Calculated properties

Compound; System; Method; Remark; Quadrupole coupling C_Q of ⁶⁷Zn [MHz]; Field-gradient asymmetry η
low-density a-InGaZnO4 (ρ = 4.75 g/cm³); "Zn atom (bonded to 4 O; 2.75 Å from the defect) at interstitial H (charge -1; as H on metal; nearest metals Ga at 1.6 Å, In at 2.6 Å, Zn at 2.7 Å, In at 3.4 Å and Ga at 3.6 Å)"; r2SCAN meta-GGA; "such values missed their lab check; a learned potential made the glass; usually not the lowest form at this charge"; -11.3; 0.25
a-InGaZnO (In:Ga:Zn = 1:3:6); "Zn atom (bonded to 4 O; 3.12 Å from the defect) at interstitial H (charge -1; as a hydroxyl; nearest metals Zn at 2.5 Å, Ga at 2.5 Å, In at 2.6 Å, Zn at 2.6 Å and Zn at 2.9 Å)"; r2SCAN meta-GGA; "such values missed their lab check; a learned potential made the glass; metals trap two of the electrons, and in HSE06 such forms are almost never as stable as charge +1; includes a lasting rearrangement of the glass"; -25.3; 0.68